tetragonal Ga1 In3 Sb4 in I-42m, uniaxial ε_[110] = +2%, ε⊥ = 0 by HSE06 → computed smallest valence-to-conduction band gap at the same k-point 0.160 eV
triclinic C30H20OTe in P-1 by HISS+SOC → computed smallest valence-to-conduction band gap at the same k-point 2.156 eV, hole effective mass (harmonic mean over directions) 2.922 mₑ